Computed values

Crystal; System; Theory; Remark; Result
3-atom Pt cluster on β-Si3N4(10-10) with 4.5 NH2 and 4.5 NH per nm²; putative global minimum, unreacted with the surface; rev-vdW-DF2; "the same calculation in r2SCAN+rVV10 missed its lab check; may include a change of the surface itself; the program warned about an electronic state"; average binding energy per atom of the supported cluster, free-atom reference (positive = bound) 3.96 eV
supported Nb_2 cluster on Ru(0001) with a quarter-monolayer (2×2) adlayer of hcp-site O; putative ground state, reactive adsorption included; GGA-PBEsol; "the same calculation in r2SCAN+rVV10 missed its lab check; it reacts with the surface, and a lower structure may well be missing; the program warned about an electronic state"; average binding energy per atom of the supported cluster, free-atom reference (positive = bound) 8.91 eV
Pt_3 cluster on bare TiSi2(001) with the C54 (Strukturbericht) structure; putative ground state, reactive adsorption included; GGA-PBEsol; "the same calculation in r2SCAN+rVV10 missed its lab check; may include a change of the surface itself; it reacts with the surface, and a lower structure may well be missing; the program warned about an electronic state; the thin slab distorts; the surface is metastable, as it has a lower form"; average binding energy per atom of the supported cluster, free-atom reference (positive = bound) 7.37 eV
Co_4/NH-TiN(111) (full NH layer on the next N sites); putative global minimum, unreacted with the surface; r2SCAN+rVV10; "this method missed its lab check; rests on an intact structure that is metastable against reacting with the surface; an idealized termination"; average binding energy per atom of the supported cluster, free-atom reference (positive = bound) 3.23 eV
a 3-atom Nb cluster on Si(100)-(2×1), with one H on each dimer atom; lowest form found, including any reaction with the surface; GGA-PBEsol; "the same calculation in r2SCAN+rVV10 missed its lab check; an atom lies within the surface; it reacts with the surface, and a lower structure may well be missing; the program warned about an electronic state"; average binding energy per atom of the supported cluster, free-atom reference (positive = bound) 6.43 eV
6-atom Nb nucleus on a Cu(100) substrate; putative global minimum, unreacted with the surface; GGA-PBEsol; "the same calculation in r2SCAN+rVV10 missed its lab check; the program warned about an electronic state"; average binding energy per atom of the supported cluster, free-atom reference (positive = bound) 6.46 eV
Pt_5 adsorbed on the (2×1) O/W(110) surface with 0.50 ML O in triply coordinated sites; putative global minimum, unreacted with the surface; GGA-PBEsol; "the same calculation in r2SCAN+rVV10 missed its lab check; a larger cell may hold a lower, longer shape; rests on an intact structure that is metastable against reacting with the surface; the program warned about an electronic state; the flat form may be barely stable, or a saddle; the flat form isn't level"; average binding energy per atom of the supported cluster, free-atom reference (positive = bound) 5.58 eV
supported Zn_6 cluster on bare InP(110); putative global minimum, unreacted with the surface; HSE06+D3(BJ)//r2SCAN+rVV10; "the same calculation in r2SCAN+rVV10 missed its lab check; the flat form isn't level"; "average binding energy per atom of the supported cluster, free-atom reference (positive = bound) 1.08 eV; reaction energy for dissociation into adsorbed fragments of 4 and 2 atoms 0.48 eV"
a 6-atom Pt cluster on Rh(111); lowest form found, unreacted with the surface; GGA-PBEsol; "the same calculation in r2SCAN+rVV10 missed its lab check; a larger cell may hold a lower, longer shape; the program warned about an electronic state"; average binding energy per atom of the supported cluster, free-atom reference (positive = bound) 5.96 eV
Pt_5 on single-layer MoSe2; putative global minimum, unreacted with the surface; rev-vdW-DF2; "the same calculation in r2SCAN+rVV10 missed its lab check; the program warned about an electronic state"; average binding energy per atom of the supported cluster, free-atom reference (positive = bound) 3.87 eV
Nb_4 on single-layer MoTe2; putative global minimum, unreacted with the surface; rev-vdW-DF2; "the same calculation in r2SCAN+rVV10 missed its lab check; the program warned about an electronic state"; average binding energy per atom of the supported cluster, free-atom reference (positive = bound) 4.57 eV
3-atom Sb cluster on the bare, p(2×2)-reconstructed Ge(100) surface with buckled dimers; putative global minimum, unreacted with the surface; GGA-PBEsol; the same calculation in r2SCAN+rVV10 missed its lab check; average binding energy per atom of the supported cluster, free-atom reference (positive = bound) 3.24 eV
supported Pt_3 cluster on bare RuO2(110); putative global minimum, unreacted with the surface; GGA-PBEsol; "the same calculation in r2SCAN+rVV10 missed its lab check; the program warned about an electronic state; the slab's magnetism may be an artefact"; average binding energy per atom of the supported cluster, free-atom reference (positive = bound) 4.68 eV